DFT results

Hf₀.₅Zr₀.₅O₂ in the polar orthorhombic Pca2_1 phase, (111) film, +1% biaxial strain, one Hf₁₆Zr₁₆O₆₄ SQS; r2SCAN+rVV10 (remark: not checked against measurements); mean strain-clamped static permittivity, electronic plus ionic: 23.9; out-of-plane static dielectric constant at fixed strain: 23.2; average ion-clamped dielectric constant ε∞: 4.90; ε11^S (static, a = long axis): 20.6; κ along b (static, fixed strain): 26.0; clamped static relative permittivity along the polar axis c: 25.0
gaseous (CH3)3CNCHCHN; ωB97M-V//ωB97X-D3(BJ) (remark: not checked against measurements); adiabatic EA: 1.00 eV
gas-phase reaction Rh(CO)4 → Rh(CO)3 + CO; a collision-limit estimate on CCSD(T)//PBE0-D3(BJ) (remark: not checked against measurements); upper-limit estimate of log10(k∞ / s⁻¹) at T = 200 °C: 9.1; upper-limit estimate of log10(k∞ / s⁻¹) at T = 300 °C: 10.7; upper-limit estimate of log10(k∞ / s⁻¹) at T = 400 °C: 11.9
OH-terminated amorphous SiO₂ (4.1 OH nm⁻²), band of the Hf-N stretch of N bonded to two C and Hf (mixed with the skeletal bend at N bonded to two C and Hf; one mode per cell) at the reacting site after the step O-H* + O-Hf(C5H5)(NMe2)2* → (O)2Hf(C5H5)(NMe2)* + HNMe2 (earlier: HfCp(NMe2)3 binds at O-H and loses NMe2 as HNMe2), A_cell = 1.5 nm²; rev-vdW-DF2 (remark: one small patch, and a learned potential made the glass; the product may have lower forms); average interatomic distance in the bonds that stretch: 2.086 Å
the gas-phase protolysis WO2Cl2 + HCOOH → WO2(HCOO)Cl + HCl; PW6B95-D3(BJ)//ωB97X-D3(BJ) (remark: the same calculation in ωB97M-V missed its lab check on activation energies; a lower saddle may exist); enthalpy of the singlet transition state relative to the separated reactants at 298 K: 29.9 kJ/mol
bare NiAl(110) slab, tetrakis(dimethylamido)hafnium adsorbed on a full inhibitor layer of aniline (bound by aniline → C6H6N* + ½ H2; 4.3 per nm²), slab cell with a surface area of 0.92 nm²; r2SCAN+rVV10 (remark: not checked against measurements); molecular adsorption energy, E(surface + molecule) − E(surface) − E(molecule): -0.77 eV
SnCl₄ adsorbed on a bare NiSi(010) slab, Pnma convention with the shortest lattice constant along b, undissociated, 0.89 molecules/nm²; r2SCAN+rVV10 (remark: partly dissociated, with a bond stretched by over 18%; the thin slab distorts; the surface is metastable, as it has a lower form; at best metastable, as a reacted form is lower in r2SCAN+rVV10); energy cost of deforming the surface to its adsorbed geometry: 0.19 eV; energy cost of distorting the adsorbate from its free geometry to its adsorbed geometry: 3.63 eV; adsorbate-slab interaction energy, excluding deformation energies: -7.50 eV; nonlocal dispersion contribution to the adsorption energy: -0.59 eV; ΔZPVE upon adsorption: 0.01 eV; highest harmonic vibrational frequency of the adsorbate: 397 1/cm
Ta(CH₃CH(CH₂)CH₃)(CH₃)₃Cl adsorbed on the Al-terminated Al₃Ta(110) surface; RPBE//rev-vdW-DF2 (remark: the same calculation in rev-vdW-DF2 missed its lab check; some starts fell apart, so it may be short-lived); formation energy relative to Ta(s), CH₄(g), HCl(g) and H₂(g): 6.12 eV
Cl substituting for one Rh atom at a depth of 4.3 Å in Al/Rh-terminated RhAl(110); r2SCAN+rVV10 on rescaled rev-vdW-DF2 geometries (remark: the same calculation in rev-vdW-DF2 missed its lab check on pure metals); Cl_Rh defect formation energy with chemical potentials fixed by gas-phase HCl minus ½ H₂ for Cl and the elemental solid for Rh: 5.97 eV
dissociation of WF₃Cl into WF₂Cl and F in the gas phase; r2SCAN-D4//ωB97X-D3(BJ) (remark: not checked against measurements; a ground state's spin is unsure); bond dissociation energy D_0: 5.31 eV
gas-phase dissociative ionization e⁻ + Rh(acac)(C2H4) → Rh(acac) + C2H4⁺ + 2 e⁻, acac: acetylacetonato; r2SCAN-D4//ωB97X-D3(BJ) (remark: not checked against measurements; a ground state's spin is unsure); thermodynamic threshold (T = 0 K): 12.31 eV
bixbyite In₂O₃ in No. 206, silicon–aluminum defect pair (SiIn–AlIn), charge +1, on the In site with 6 O at 2.18 Å and the In site with 6 O at 2.13 to 2.23 Å, atom: Si with 4 O at 1.66 to 1.69 Å, part of the defect; HSE06 ΔSCF on r2SCAN geometries (remark: such values missed their lab check; the frozen core may make Si's shifts 10 to 20% too large); ΔEB(Si 2p) relative to Si_In (q = +1): -0.59 eV